Calculated properties

With LDA, we obtain for Al4P2AsSb [Pmm2] a me* of 0.27 m₀. Calculations on GaAl2InO6 [R3] with r2SCAN (remark: doubtful) yield a harmonic average of the effective mass of holes over crystal directions of 1.867 m₀.